{"compound": "cadmium dolomite (MgCdC₂O₆)", "system": "+5.4% shear, axes [1-100] and [0001]", "method": "GLLB-SC", "theoretical energy band gap [eV]": 6.11}
{"compound": "rock-salt NaBr", "space_group": "Fm-3m, No. 225", "lab value": "band gap 7.5 eV (NaCl structure)", "method": "PBE+SOC", "theoretical energy band gap [eV]": 4.05}
{"compound": "K₃Bi₂PS₆", "space_group": "P-3m1, No. 164", "method": "PBE", "remark": "doubtful: the gap is so narrow that the bands may be crossed or inverted", "theoretical energy band gap [eV]": 0.03}
{"compound": "NiZnSn8", "space_group": "C222", "system": "-0.75% biaxial strain in the (100) plane", "method": "LDA", "theoretical energy band gap [eV]": 0.00}
{"compound": "ZnInAlO₄", "space_group": "Imma, No. 74", "system": "+1.12% shear, axes [100] and [001]", "method": "PBE", "theoretical energy band gap [eV]": 2.00}
{"compound": "Sc₃InN₄", "space_group": "Cmmm, No. 65", "method": "PBE", "theoretical energy band gap [eV]": 0.75}
{"compound": "TiCl₂", "space_group": "P-3m1, No. 164", "method": "PBEsol", "theoretical energy band gap [eV]": 0.00}
{"compound": "Ir₂PtNiSi₄", "space_group": "Pm, No. 6", "system": "under biaxial strain of -1% in the (100) plane", "method": "r2SCAN", "theoretical energy band gap [eV]": 0.00}
{"compound": "Sn₂ZrTiO₆", "space_group": "P4/mmm, No. 123", "system": "lattice parameters set to Pb₂ZrTiO₆ values", "method": "HSEsol", "theoretical energy band gap [eV]": 2.16}
{"compound": "TaWSe₄", "system": "atomically thin sheet", "method": "PW91", "theoretical energy band gap [eV]": 0.00}
{"compound": "WTeMoO₉", "space_group": "P3m1, No. 156", "method": "HSE06", "theoretical energy band gap [eV]": 2.54}
{"compound": "Zr₃GeO₈", "space_group": "Pmmm, No. 47", "method": "HSE06@PBE", "theoretical energy band gap [eV]": 3.12}
{"compound": "CdSc2SnO6", "space_group": "P-6m2", "method": "rev-vdW-DF2", "theoretical energy band gap [eV]": 0.00}
{"compound": "SiO2", "space_group": "C2", "system": "at 10 GPa", "lab value": "SiO2 (amorphous) at ambient pressure: band gap 8.9 eV (approximate)", "method": "HSE06@PBE", "theoretical energy band gap [eV]": 7.53}
{"compound": "Bi2SbAsSe3Te3", "system": "sheet, -1% biaxial strain in its plane", "method": "PBEsol", "theoretical energy band gap [eV]": 0.75}
{"compound": "AlTaO₄", "space_group": "I4₁md, No. 109", "method": "HSE06@PBE", "theoretical energy band gap [eV]": 4.57}